Computed values

We ran r²SCAN on TlH₆As₃O₁₁ in C2/m and found that its electrons per atom (filled shells, As 4s) is 0.6, its band centre from the valence band top (filled shells, As 4s) is -9.48 eV, its electrons per atom (filled shells, As 4p) is 1.2, its band centre from the valence band top (filled shells, As 4p) is -5.29 eV, its electrons per atom (filled shells, O 2p) is 4.9 and its band centre from the valence band top (filled shells, O 2p) is -2.83 eV.

When PdAgAuSn₂ in P4/nmm is calculated with r²SCAN, the electrons per atom (filled shells, Pd 4d) is 9.3, the band centre from the Fermi level (filled shells, Pd 4d) is -3.35 eV, the electrons per atom (filled shells, Ag 4d) is 9.9, the band centre from the Fermi level (filled shells, Ag 4d) is -4.57 eV, the electrons per atom (filled shells, Au 5d) is 9.6 and the band centre from the Fermi level (filled shells, Au 5d) is -5.20 eV.

We ran r²SCAN on HfTiCu in P4/mmm and found that its electrons per atom (filled shells, Hf 5d) is 3.2, its band centre from the Fermi level (filled shells, Hf 5d) is -1.86 eV, its electrons per atom (filled shells, Ti 3d) is 2.9, its band centre from the Fermi level (filled shells, Ti 3d) is -1.43 eV, its electrons per atom (filled shells, Cu 3d) is 9.7 and its band centre from the Fermi level (filled shells, Cu 3d) is -3.52 eV.

We ran r²SCAN on MnFe₂Pt₅ in Cmmm and found that its electrons per atom (filled shells, Mn 3d) is 5.5, its band centre from the Fermi level (filled shells, Mn 3d) is -3.18 eV, its electrons per atom (filled shells, Fe 3d) is 6.4, its band centre from the Fermi level (filled shells, Fe 3d) is -4.10 eV, its electrons per atom (filled shells, Pt 5d) is 9.0 and its band centre from the Fermi level (filled shells, Pt 5d) is -3.74 eV.

We ran r2SCAN+U on Ca₂Mn₂O₅ in Cm and found that its electrons per atom (filled shells, Mn 3d) is 5.0, its band centre from the Fermi level (filled shells, Mn 3d) is -4.23 eV, its electrons per atom (filled shells, O 2p) is 5.2 and its band centre from the Fermi level (filled shells, O 2p) is -3.86 eV.

When double perovskite Sr₂GdSbO₆ is calculated with r²SCAN, the electrons per atom (filled shells, Sb 5p) is 1.1, the band centre from the valence band top (filled shells, Sb 5p) is -3.95 eV, the electrons per atom (filled shells, O 2p) is 5.1 and the band centre from the valence band top (filled shells, O 2p) is -1.61 eV.

When Ba₂OI₂ in Ibam is calculated with r2SCAN+rVV10, the electrons per atom (filled shells, Ba 5p) is 6.0, the band centre from the valence band top (filled shells, Ba 5p) is -11.16 eV, the electrons per atom (filled shells, O 2p) is 5.4, the band centre from the valence band top (filled shells, O 2p) is -0.54 eV, the electrons per atom (filled shells, I 5p) is 5.7 and the band centre from the valence band top (filled shells, I 5p) is -1.58 eV.

When CrSnSbO₆ in P4₂nm is calculated with r2SCAN+U, the electrons per atom (filled shells, Cr 3d) is 4.0, the band centre from the valence band top (filled shells, Cr 3d) is -2.08 eV, the electrons per atom (filled shells, Sn 5s) is 0.6, the band centre from the valence band top (filled shells, Sn 5s) is -7.27 eV, the electrons per atom (filled shells, Sn 5p) is 0.9 and the band centre from the valence band top (filled shells, Sn 5p) is -4.80 eV.

When Sr5Pt2Ag in I4/mcm is calculated with r²SCAN, the electrons per atom (filled shells, Pt 5d) is 9.5, the band centre from the Fermi level (filled shells, Pt 5d) is -2.89 eV, the electrons per atom (filled shells, Ag 4d) is 9.9 and the band centre from the Fermi level (filled shells, Ag 4d) is -4.74 eV.

When LaNiAl₁₁ in C2/m is calculated with r²SCAN, the electrons per atom (filled shells, Al 3p) is 2.1 and the band centre from the Fermi level (filled shells, Al 3p) is -4.24 eV.

We ran r²SCAN on strontium metaniobate in C2/m and found that its electrons per atom (filled shells, Nb 4d) is 2.5, its band centre from the valence band top (filled shells, Nb 4d) is -3.05 eV, its electrons per atom (filled shells, O 2p) is 4.9 and its band centre from the valence band top (filled shells, O 2p) is -1.74 eV.

When Zr₃Ru₄Ga in P4/mmm is calculated with r²SCAN, the electrons per atom (filled shells, Zr 4d) is 2.9, the band centre from the Fermi level (filled shells, Zr 4d) is -2.77 eV, the electrons per atom (filled shells, Ru 4d) is 7.4, the band centre from the Fermi level (filled shells, Ru 4d) is -2.44 eV, the electrons per atom (filled shells, Ga 4s) is 1.1 and the band centre from the Fermi level (filled shells, Ga 4s) is -7.27 eV.

We ran r²SCAN on C2S in C2/c and found that its electrons per atom (filled shells, Si 3p) is 0.9, its band centre from the valence band top (filled shells, Si 3p) is -3.79 eV, its electrons per atom (filled shells, O 2p) is 5.3 and its band centre from the valence band top (filled shells, O 2p) is -2.26 eV.

We ran r2SCAN+rVV10 on C₁₃H₁₀N₂O₄ in Pc and found that its electrons per atom (filled shells, C 2p) is 2.7, its band centre from the valence band top (filled shells, C 2p) is -5.09 eV, its electrons per atom (filled shells, H 1s) is 0.6, its band centre from the valence band top (filled shells, H 1s) is -6.30 eV, its electrons per atom (filled shells, O 2p) is 4.5 and its band centre from the valence band top (filled shells, O 2p) is -4.22 eV.

We ran r²SCAN on HfCoSn in P-62m and found that its electrons per atom (filled shells, Sn 5p) is 3.0 and its band centre from the Fermi level (filled shells, Sn 5p) is -3.77 eV.

We ran r2SCAN+U on BaNi3V2O8(OH)2 in R-3m and found that its electrons per atom (filled shells, O 2p) is 5.0, its band centre from the valence band top (filled shells, O 2p) is -3.20 eV, its electrons per atom (filled shells, H 1s) is 0.3 and its band centre from the valence band top (filled shells, H 1s) is -7.15 eV.

When Zr3Al in I4/mmm is calculated with r²SCAN, the electrons per atom (filled shells, Zr 4d) is 3.1, the band centre from the Fermi level (filled shells, Zr 4d) is -1.56 eV, the electrons per atom (filled shells, Al 3p) is 2.4 and the band centre from the Fermi level (filled shells, Al 3p) is -2.33 eV.

When Sc₂Ir₅Ge in Pbam is calculated with r²SCAN, the electrons per atom (filled shells, Sc 3d) is 1.9, the band centre from the Fermi level (filled shells, Sc 3d) is -2.82 eV, the electrons per atom (filled shells, Ir 5d) is 8.0, the band centre from the Fermi level (filled shells, Ir 5d) is -2.84 eV, the electrons per atom (filled shells, Ge 4s) is 1.4 and the band centre from the Fermi level (filled shells, Ge 4s) is -9.69 eV.

When Tl₃LaO₆ in P2₁/m is calculated with r²SCAN, the electrons per atom (filled shells, La 4f) is 0.2, the band centre from the valence band top (filled shells, La 4f) is -1.19 eV, the electrons per atom (filled shells, O 2p) is 4.9 and the band centre from the valence band top (filled shells, O 2p) is -1.78 eV.

When C₂₈H₃₈Br₂Cu₂N₂P₂PtS₂ in P1̄ is calculated with r2SCAN+rVV10, the electrons per atom (filled shells, S 3p) is 3.8, the band centre from the valence band top (filled shells, S 3p) is -3.24 eV, the electrons per atom (filled shells, Br 4p) is 5.6 and the band centre from the valence band top (filled shells, Br 4p) is -2.80 eV.

We ran r²SCAN on LaYNiCu in Amm2 and found that its electrons per atom (filled shells, La 5d) is 2.5, its band centre from the Fermi level (filled shells, La 5d) is -1.93 eV, its electrons per atom (filled shells, La 4f) is 0.2, its band centre from the Fermi level (filled shells, La 4f) is -1.47 eV, its electrons per atom (filled shells, Y 4d) is 2.0 and its band centre from the Fermi level (filled shells, Y 4d) is -1.81 eV.

We ran r²SCAN on Ba₂SmReO₆ in Fm3̄m and found that its electrons per atom (filled shells, Ba 5p) is 5.9, its band centre from the Fermi level (filled shells, Ba 5p) is -13.47 eV, its electrons per atom (filled shells, Sm 5d) is 1.4, its band centre from the Fermi level (filled shells, Sm 5d) is -4.71 eV, its electrons per atom (filled shells, Re 5d) is 4.3 and its band centre from the Fermi level (filled shells, Re 5d) is -5.04 eV.

When CoFeSb₄O₁₂ in Cmmm is calculated with r2SCAN+U, the electrons per atom (filled shells, Co 3d) is 7.2, the band centre from the valence band top (filled shells, Co 3d) is -3.27 eV, the electrons per atom (filled shells, Fe 3d) is 6.1, the band centre from the valence band top (filled shells, Fe 3d) is -3.11 eV, the electrons per atom (filled shells, Sb 5s) is 0.7 and the band centre from the valence band top (filled shells, Sb 5s) is -10.17 eV.

We ran r2SCAN+rVV10 on Ba2Sb2O2Se3 in C2/m and found that its electrons per atom (filled shells, O 2p) is 5.1, its band centre from the valence band top (filled shells, O 2p) is -3.53 eV, its electrons per atom (filled shells, Se 4p) is 4.8 and its band centre from the valence band top (filled shells, Se 4p) is -2.30 eV.

We ran r²SCAN on Nb₅Pd₄As₄ in I4/m and found that its electrons per atom (filled shells, As 4p) is 3.6 and its band centre from the Fermi level (filled shells, As 4p) is -5.02 eV.

We ran r²SCAN on IrCuGa4 in I41/amd and found that its electrons per atom (filled shells, Ga 4p) is 2.0 and its band centre from the Fermi level (filled shells, Ga 4p) is -3.89 eV.

When Ti₆Pt₅Cu in C2/m is calculated with r²SCAN, the electrons per atom (filled shells, Ti 3d) is 2.9, the band centre from the Fermi level (filled shells, Ti 3d) is -2.07 eV, the electrons per atom (filled shells, Pt 5d) is 8.9, the band centre from the Fermi level (filled shells, Pt 5d) is -4.22 eV, the electrons per atom (filled shells, Cu 3d) is 9.7 and the band centre from the Fermi level (filled shells, Cu 3d) is -3.30 eV.

When BaLaSi in Pnma is calculated with r²SCAN, the electrons per atom (filled shells, Ba 5p) is 5.9, the band centre from the Fermi level (filled shells, Ba 5p) is -14.24 eV, the electrons per atom (filled shells, La 5d) is 2.5, the band centre from the Fermi level (filled shells, La 5d) is -1.85 eV, the electrons per atom (filled shells, La 4f) is 0.1 and the band centre from the Fermi level (filled shells, La 4f) is -1.38 eV.

We ran r²SCAN on AgSc(CO₃)₂ in C2/c and found that its electrons per atom (filled shells, O 2p) is 4.8 and its band centre from the valence band top (filled shells, O 2p) is -3.95 eV.

When GdNpO₄ in P4/mmm is calculated with r2SCAN+U, the electrons per atom (filled shells, Np 5f) is 3.5, the band centre from the valence band top (filled shells, Np 5f) is -1.51 eV, the electrons per atom (filled shells, O 2p) is 4.7 and the band centre from the valence band top (filled shells, O 2p) is -2.75 eV.

We ran r2SCAN+rVV10 on C₁₅H₁₅FN₂O₂ in P1̄ and found that its electrons per atom (filled shells, C 2p) is 2.7, its band centre from the valence band top (filled shells, C 2p) is -5.26 eV, its electrons per atom (filled shells, H 1s) is 0.6, its band centre from the valence band top (filled shells, H 1s) is -5.81 eV, its electrons per atom (filled shells, O 2p) is 4.4 and its band centre from the valence band top (filled shells, O 2p) is -4.05 eV.

When MoCrRh₂ in I4/mmm is calculated with r²SCAN, the electrons per atom (filled shells, Mo 4d) is 5.1, the band centre from the Fermi level (filled shells, Mo 4d) is -2.83 eV, the electrons per atom (filled shells, Cr 3d) is 4.9, the band centre from the Fermi level (filled shells, Cr 3d) is -2.00 eV, the electrons per atom (filled shells, Rh 4d) is 8.2 and the band centre from the Fermi level (filled shells, Rh 4d) is -3.13 eV.